compound; space group; functional; elastic stiffness constant C11 [GPa]; elastic stiffness constant C12 [GPa]; elastic stiffness constant C13 [GPa]; elastic stiffness constant C33 [GPa]; elastic stiffness constant C44 [GPa]
CoCu; P-6m2; GGA-PBEsol; 336.7; 185.3; 108.0; 343.1; 54.12